DFT results

| Formula | Space group | System | Functional | Remark | Result |
|---|---|---|---|---|---|
| NiS | Fm-3m | - | DFT-PBEsol | - | electronic density of states near the Fermi level (within about 0.2 eV) 0.712 states/eV per atom; mean Fermi velocity ⟨vF⟩ 6.553 10⁵ m/s |
| K4PBr | R-3m | constrained to the K4PCl lattice | DFT-PBEsol | doubtful | electronic density of states near the Fermi level (within about 0.2 eV) 0.107 states/eV per atom |